First-principles data

Task: estimate the LDA result for anatase TiO2 with 1 Sn for Ti in 16 formula units (stress-free, space group P-4m2, the ideal anatase cell's axes a ≤ b) (remark: not checked against measurements).
Answer: lattice constant a 3.751 angstrom, lattice parameter b 3.751 angstrom, unit-cell dimension c 9.562 angstrom and volume per formula unit 33.63 Å³

Q: What does r²SCAN+rVV10 give for the polar Pca2₁ phase of Hf₀.₅Zr₀.₅O₂ with 6.25 cat.% Sr and compensating vacancies on 3.12% of O sites ((111)-oriented film at 0% biaxial strain, single Hf₁₅Zr₁₅Sr₂O₆₂ special quasirandom structure) (remark: not checked against measurements)?
A: The a is 5.272 angstrom, the lattice constant b is 5.046 angstrom and the cell length c is 5.113 angstrom.

Q: What does r²SCAN+rVV10 give for wz-AlN:Ca,Zr with 8.33% Ca and 8.33% Zr as percentages of all cation sites ((0001)-oriented film at -1% biaxial strain, single Al₄₀Ca₄Zr₄N₄₈ special quasirandom structure) (remark: not checked against measurements)?
A: The a is 3.174 angstrom and the cell length c is 5.088 angstrom.

Q: What does HSE06 give for wurtzite Al₀.₇₅Sc₀.₂₅N with substitutional Ca (2.08% of cations) and substitutional O (2.08% of anions) (σ = 0, single SQS configuration, Al₃₅Sc₁₂CaN₄₇O) (remark: not checked against measurements)?
A: The a is 3.232 angstrom and the cell length c is 5.011 angstrom.

Task: estimate the LDA result for Na-substituted wurtzite Zn₀.₆₇Mg₀.₃₃O, 4.17% on cation sites, with 2.08% of O sites vacant to compensate (σ = 0, single SQS configuration, Zn₃₀Mg₁₆Na₂O₄₇) (remark: not checked against measurements).
Answer: a 3.226 angstrom and cell length c 5.120 angstrom

Q: What does r²SCAN+rVV10 give for wurtzite AlN containing 4.17 at.% boron relative to total cations ((0001)-oriented film at 0% biaxial strain, single Al₄₆B₂N₄₈ special quasirandom structure) (remark: not checked against measurements)?
A: The a is 3.082 angstrom and the cell length c is 4.940 angstrom.

Q: What does r²SCAN+rVV10 give for rock salt AlN with Er on 16.7% of the cation sites (stress-free, one quasi-random Al40Er8N48 cell) (remark: not checked against measurements)?
A: The a is 4.218 angstrom.

Task: estimate the LDA result for cubic (zinc blende) GaN with 2.08% cation substitution by Be and 2.08% anion substitution by O (σ = 0, single SQS configuration, Ga₄₇BeN₄₇O) (remark: not checked against measurements).
Answer: a 4.447 angstrom